Q: What does the Bethe-Salpeter equation for an X-ray absorption spectrum (on r2SCAN's bands) give for tetrafluorobenzene [P2_1/c] (remark: at one of C's 6 sites)?
A: The cross-section at the first peak of the C K edge by the Bethe-Salpeter equation is 4.40 Mb.

Q: What does the Bethe-Salpeter equation for an X-ray absorption spectrum (on r2SCAN's bands) give for MgSn(CO3)2 [R-3]?
A: The cross-section at the first peak of the C K edge by the Bethe-Salpeter equation is 8.70 Mb.